Q: What does CCSD(T)//ωB97X-D3(BJ) give for the reaction IrH2F2(g) + e⁻ → IrHF2⁻(g) + H(g) (remark: not checked against measurements)?
A: The minimum energy thermochemically required for the reaction at 0 K is 0.10 eV.